DFT results

Calculations on a NbFeIrAl(110) slab (space group #216) (6.4 Å slab) with optPBE-vdW (remark: doubtful) yield an electronic DOS in a window of about ±0.2 eV centered on the Fermi energy of 0.759 states/eV per atom, a spin polarisation near the Fermi level of -14.52 % and a maximum site-projected spin moment of 2.019 μ_B.
With r²SCAN+rVV10, we obtain for Ti₂TaSn (space group #123) an electronic DOS in a window of about ±0.2 eV centered on the Fermi energy of 0.635 states/eV per atom and an average Fermi velocity of 3.867 10⁵ m/s.